Crystal, Symmetry, Case, Theory, Remark, Result
(010)-oriented NbPtSi surface, No. 62, d_slab = 7.6 Å, LDA, -, "near-Fermi-level density of states (DOS, window half-width ≈ 0.2 eV) 0.874 states/eV per atom"
Sr5Si4, C2/m, -, HSE06, -, "near-Fermi-level density of states (DOS, window half-width ≈ 0.2 eV) 0.265 states/eV per atom"
(010)-oriented InAl4P2As3 surface, No. 8, d_slab = 6.0 Å, r2SCAN+D3(BJ), -, E_vac − E_VBM 5.6 eV
UCuAs2, P4/nmm, "(100) surface, 3.9 Å film", PBEsol, -, net magnetic moment μ 0.3 μ_B/atom
Cs2TaF2Br4, C2/m, -, r2SCAN+rVV10+SOC, -, "near-Fermi-level density of states (DOS, window half-width ≈ 0.2 eV) 0.503 states/eV per atom"
(0001)-oriented Rh7Pt2 surface, No. 162, d_slab = 19.8 Å, PBEsol, -, surface formation energy 2.6 J/m2
(0001)-oriented Pt3Al2 surface, No. 194, d_slab = 13.0 Å, r2SCAN+SOC, doubtful: it includes the strain energy of another functional's geometry, surface formation energy 1.2 J/m2
Cd3Zn3S2Se4, No. 6, -, r²SCAN, -, directional harmonic mean hole mass ⟨1/mh*⟩⁻¹ 0.344 m_0
famatinite-type Cu3AsSe4, -, "Bi_As, 1 in every 4 substituted", PBEsol, -, "near-Fermi-level density of states (DOS, window half-width ≈ 0.4 eV) 0.448 states/eV per atom"
Cd4ZnSe2Te3, Imm2, "neutral Cd vacancy (site 4 of 4), 30-atom cell, from the pure elements", r²SCAN, -, defect formation enthalpy ΔHf 3.2 eV
In4AlP4Sb, I-4m2, "(100) surface, 8.4 Å film", r²SCAN, -, conduction band minimum below the vacuum level 3.9 eV
BaIn2Te4, No. 97, -, PBEsol, -, mean atomic volume 36 Å³ per atom
Fe2Co4CGe2, -, "(101) film, about 12 Å thick ({111} on the underlying cubic axes), with Ir for the outermost Co", HSE06, -, net magnetic moment μ 1.0 μ_B/atom
ordered Fe3Ga0.2Al0.8, No. 123, -, PBEsol, -, "near-Fermi-level density of states (DOS, window half-width ≈ 0.4 eV) 0.724 states/eV per atom; spin polarisation in the vicinity of the Fermi level -18.80 %; G_Hill 59.84 GPa; Hill Young's modulus EH 161.7 GPa; c11 198.5 GPa; c12 171.4 GPa"
ordered YTe0.5Se0.5, No. 99, "I_Te, 1 in every 8 substituted", LDA, doubtful: it includes the strain energy of another functional's geometry, ΔE_sub 0.8 eV
(101)-oriented La4PdZn surface, No. 124, d_slab = 9.3 Å, r²SCAN, -, "near-Fermi-level density of states (DOS, window half-width ≈ 0.2 eV) 1.150 states/eV per atom"